Calculated properties

cubic InNi6Y12 (Im-3) by DFT-r2SCAN → electric field gradient V_zz at In 0.00 ×10²¹ V/m²
β-NiZrH (Cmcm) by DFT-r2SCAN → electric field gradient V_zz at Zr 4.88 ×10²¹ V/m², quadrupole asymmetry parameter for zirconium 0.42, modulus of the zirconium nuclear quadrupole coupling e²Qq/h 20.8 MHz, highest NQR transition frequency for Zr 6.03 MHz, electric field gradient V_zz at Ni 5.57 ×10²¹ V/m², quadrupole asymmetry parameter for nickel 0.30
orthorhombic NpCoPb2O8 (Cmmm) by r2SCAN+U → 6d orbital population per Np atom (occupied states) 1.6, normalized first moment of the occupied Np 6d projected density of states about the VBM -3.69 eV, 5f orbital population per Np atom (occupied states) 3.5, normalized first moment of the occupied Np 5f projected density of states about the VBM -1.76 eV, 2p orbital population per O atom (occupied states) 4.8, normalized first moment of the occupied O 2p projected density of states about the VBM -2.53 eV
monoclinic Sr4SbPBr2 (P2/m) by r2SCAN+rVV10 shifted to the HSE06 gap → calculated absorption onset relative to the band gap 0.09 eV, direct absorption edge (α = 10 μm⁻¹) 2.45 eV, α_dir(589 nm) 3.4 per μm, ideal PCE at 0.5 μm absorber thickness (direct transitions only) 26.4 %